{"formula": "LiMnFe4O8", "sg": "C2/m", "xc": "PBE+U", "density [g/cm³]": 4.58}
{"formula": "LiOH·2H2O", "sg": "Ama2", "xc": "r2SCAN+rVV10", "density [g/cm³]": 1.44, "energy above competing phases [meV/atom]": 16, "cohesive energy [eV/atom]": 3.69}
{"formula": "rhombohedral H3 La2 N1", "sg": "R3m", "xc": "r²SCAN", "density [g/cm³]": 5.07, "energy above competing phases [meV/atom]": 29, "cohesive energy [eV/atom]": 4.25}
{"formula": "rhombohedral thallium iron chromium oxide TlFe₂CrO₆", "sg": "R3", "xc": "r2SCAN+U", "density [g/cm³]": 7.02, "energy above competing phases [meV/atom]": 59}
{"formula": "trigonal Br3 Li5 Se1", "sg": "P3m1", "xc": "GGA-PBE", "density [g/cm³]": 2.79, "energy above competing phases [meV/atom]": 20, "cohesive energy [eV/atom]": 3.10}
{"formula": "trigonal silver titanium bromide Ag₂TiBr₆", "sg": "P3̄1m", "xc": "r2SCAN+rVV10", "density [g/cm³]": 5.25, "cohesive energy [eV/atom]": 3.12}
{"formula": "tetragonal zinc cobalt manganese oxide ZnCoMn₂O₄", "sg": "P4̄2m", "xc": "r2SCAN+U", "density [g/cm³]": 4.94, "energy above competing phases [meV/atom]": 28}
{"formula": "orthorhombic Cl2 Mn1 O1", "sg": "Immm", "xc": "r2SCAN+rVV10", "density [g/cm³]": 3.47, "cohesive energy [eV/atom]": 3.58}
{"formula": "orthorhombic Cs1 K3 N2 O5", "sg": "Immm", "xc": "r²SCAN", "density [g/cm³]": 2.58, "energy above competing phases [meV/atom]": 66, "cohesive energy [eV/atom]": 3.46, "states at Fermi level [per eV per atom]": 0.30}
{"formula": "CaCuP", "sg": "P63/mmc", "xc": "HSE", "density [g/cm³]": 3.99}
{"formula": "rhombohedral H6 Na2 O6 Sn1", "sg": "R3̄", "measured": "density 3 g/cm³ (hexagonal, single crystal)", "xc": "r2SCAN+rVV10", "density [g/cm³]": 3.19, "cohesive energy [eV/atom]": 3.91}
{"formula": "hexagonal C1 O3 Rb2", "sg": "P6₃/mcm", "measured": "C1 O3 Rb2 (P21/c): density 3.47 g/cm³", "xc": "GGA-PBE", "density [g/cm³]": 3.54, "energy above competing phases [meV/atom]": 73, "cohesive energy [eV/atom]": 4.80}
{"formula": "As4S3", "sg": "R3", "measured": "As4S3 (dimorphite (II), Pnma): density 3.6 g/cm³ (synthetic)", "xc": "r²SCAN", "density [g/cm³]": 3.83, "energy above competing phases [meV/atom]": 74, "cohesive energy [eV/atom]": 2.98}
{"formula": "Na2PoI6", "sg": "P-31m", "xc": "r2SCAN+rVV10", "density [g/cm³]": 4.77, "energy above competing phases [meV/atom]": 62, "cohesive energy [eV/atom]": 2.21}
{"formula": "cubic actinium nickel iron oxide Ac₂NiFeO₆", "sg": "Fm3̄m", "xc": "r2SCAN+U", "density [g/cm³]": 9.01, "energy above competing phases [meV/atom]": 6, "states at Fermi level [per eV per atom]": 0.10}
{"formula": "CsPtSn", "sg": "P-43m", "xc": "r²SCAN", "density [g/cm³]": 6.28, "energy above competing phases [meV/atom]": 345, "cohesive energy [eV/atom]": 3.36}
{"formula": "trigonal Ti-Co-Be compound Ti₄Co₉Be₅", "sg": "P3̄m1", "xc": "r²SCAN", "density [g/cm³]": 6.79, "energy above competing phases [meV/atom]": 22, "cohesive energy [eV/atom]": 4.77, "states at Fermi level [per eV per atom]": 0.29}
{"formula": "cubic manganese rhodium phosphide MnRh₂P", "sg": "Fm3̄m", "xc": "r²SCAN", "density [g/cm³]": 9.05, "energy above competing phases [meV/atom]": 294, "cohesive energy [eV/atom]": 4.78, "states at Fermi level [per eV per atom]": 0.30}
{"formula": "trigonal beryllium molybdenum oxide BeMoO₄", "sg": "P3₁21", "xc": "r2SCAN+U", "density [g/cm³]": 3.28}
{"formula": "orthorhombic F1 O2 V1", "sg": "Pmn2₁", "xc": "r2SCAN+U+rVV10", "density [g/cm³]": 3.72, "energy above competing phases [meV/atom]": 38}
{"formula": "orthorhombic lithium palladium oxide Li₂PdO₂", "sg": "Immm", "measured": "density 4.85 g/cm³ (Li2CuO2 type, single crystal, X-ray density, single-crystal X-ray diffraction)", "xc": "r2SCAN+rVV10", "density [g/cm³]": 4.97, "energy above competing phases [meV/atom]": -25, "cohesive energy [eV/atom]": 4.19}
{"formula": "elpasolite Cs₂NaLaF₆", "sg": "Fm3̄m", "xc": "r²SCAN", "density [g/cm³]": 4.54, "energy above competing phases [meV/atom]": 16, "cohesive energy [eV/atom]": 4.70}
{"formula": "hexagonal manganese palladium silicide MnPdSi", "sg": "P6̄2m", "xc": "GGA-PBE", "density [g/cm³]": 7.43, "energy above competing phases [meV/atom]": 100, "cohesive energy [eV/atom]": 4.48, "states at Fermi level [per eV per atom]": 0.39}
{"formula": "tetragonal silver gold fluoride AgAuF₄", "sg": "I4/mcm", "xc": "r²SCAN", "density [g/cm³]": 7.17, "energy above competing phases [meV/atom]": -87, "cohesive energy [eV/atom]": 2.93}
{"formula": "Ca2AuSb", "sg": "I41/amd", "xc": "r2SCAN+rVV10", "density [g/cm³]": 5.51, "cohesive energy [eV/atom]": 3.64}
{"formula": "triclinic lithium lutetium selenide LiLu₅Se₈", "sg": "P1̄", "xc": "r2SCAN+rVV10", "density [g/cm³]": 7.12, "cohesive energy [eV/atom]": 5.31}
{"formula": "I-AuBr", "sg": "I4₁/amd", "measured": "AuBr (phase not stated): density 7.9 g/cm³, cohesive energy 494 kJ/mol (heats of formation)", "xc": "r2SCAN+rVV10", "density [g/cm³]": 8.34, "energy above competing phases [meV/atom]": 34, "cohesive energy [eV/atom]": 2.73}
{"formula": "Ag2ReI6", "sg": "I4/mmm", "xc": "r2SCAN+rVV10", "density [g/cm³]": 5.35, "energy above competing phases [meV/atom]": 194, "cohesive energy [eV/atom]": 2.52}
{"formula": "tetragonal barium chromium neptunium oxide Ba₂CrNpO₆", "sg": "P4/mbm", "xc": "r²SCAN", "density [g/cm³]": 7.64, "cohesive energy [eV/atom]": 5.96}
{"formula": "Sr2CoO4", "sg": "P21", "xc": "r²SCAN", "density [g/cm³]": 4.53, "energy above competing phases [meV/atom]": 63, "cohesive energy [eV/atom]": 5.06}
{"formula": "PbBiO2I", "sg": "Cmcm", "xc": "r2SCAN+rVV10", "density [g/cm³]": 8.59, "cohesive energy [eV/atom]": 3.83}
{"formula": "hexagonal Ce-Pt-In compound CePtIn", "sg": "P6̄2m", "xc": "GGA-PBE", "density [g/cm³]": 10.83, "energy above competing phases [meV/atom]": -50, "cohesive energy [eV/atom]": 4.99, "states at Fermi level [per eV per atom]": 1.56}